Simulation summary

When PbMg2O4 (lead magnesium oxide) in P4122 is calculated with r²SCAN, the shear modulus is 63 GPa and the Young's modulus is 163 GPa.
We ran GGA-PBEsol on MgGaAsSe in Pmn21 and found that its shear modulus is 24 GPa and its Young's modulus is 63 GPa.
When pyrite-type PtBi2 is calculated with r²SCAN+rVV10, the shear modulus is 36 GPa and the Young's modulus is 97 GPa.
We ran r²SCAN+U on Na2Ni2Mo3O12 (sodium nickel molybdenum oxide) in P212121 and found that its shear modulus is 36 GPa and its Young's modulus is 90 GPa.
When Cu6Zn7Al4Se16 in P1 is calculated with r²SCAN, the shear modulus is 30 GPa and the Young's modulus is 79 GPa.
When intermetallic Zr4TcPd11 in I4/mmm is calculated with r²SCAN, the shear modulus is 82 GPa and the Young's modulus is 214 GPa.
When Mg3Ru2 in P4/mbm is calculated with r²SCAN, the shear modulus is 43 GPa and the Young's modulus is 112 GPa.
We ran r²SCAN on LiCu3N (lithium copper nitride) in Pm-3m and found that its shear modulus is 50 GPa and its Young's modulus is 132 GPa.